Simulation summary

Task: estimate the PBE+D3(BJ) result for a sheet of Sb2S3 (R-3m) (1 layer).
Answer: cleavage energy 0.35 J/m2

Q: What does rev-vdW-DF2 give for an ultrathin sheet of α-plumbous oxide (P4/nmm, no. 129) (number of layers: 1)?
A: The cleavage energy is 0.28 J/m2.